Ti4TaW13 [Cm], far pair
functional: vdW-DF-cx
remark: doubtful: it includes the strain energy of another functional's geometry
E_int of the pair (< 0 for attraction): 0.041 eV

Ir6MoTa5 [No. 8], closely spaced dopants
functional: HSE06
remark: doubtful: it includes the strain energy of another functional's geometry
E_int of the pair (< 0 for attraction): 0.171 eV

Al4Sc4SO11 [No. 1], closely spaced dopants
functional: r2SCAN
E_int of the pair (< 0 for attraction): -0.785 eV

In6Ga6PN9As2 [P3m1], middle pair
functional: BEEF-vdW
remark: doubtful: it includes the strain energy of another functional's geometry
E_int of the pair (< 0 for attraction): -0.320 eV

BaSr5TiO8 [Immm], far pair
functional: MACE-MPA-0 (machine-learned potential)
E_int of the pair (< 0 for attraction): -0.040 eV

Mo2Nb2O9N [No. 74], two solute atoms far from each other
functional: HSE06
remark: doubtful: it includes the strain energy of another functional's geometry
E_int of the pair (< 0 for attraction): -0.054 eV

Be8PO7 [No. 8], closely spaced dopants
functional: TPSS
remark: doubtful: it includes the strain energy of another functional's geometry
E_int of the pair (< 0 for attraction): -4.428 eV

AgPd8ZnZr2 [No. 107], two solute atoms far from each other
functional: r2SCAN
remark: doubtful: the result may have an error that comes from the set-up or the analysis
E_int of the pair (< 0 for attraction): -0.778 eV